Crystal & Space group & Theory & Remark & ω_max(Γ) [cm^-1] \\
\hline
AgBSe₂ & #122 & r²SCAN & without LO-TO splitting & 578 \\
Sr3ZrV2O9 & C2 & r2SCAN+U & without LO-TO splitting & 843 \\